DFT results

compound	space group	method	calculated band gap [eV]
ScTeI7	P-1	r²SCAN+rVV10	1.61
Cu2CTe3	P1, No. 1	r²SCAN+rVV10	0.00
Ru2Ti2Si	R-3m, No. 166	r2SCAN	0.00
MgSiB2O6	R-3, No. 148	HSE06	7.80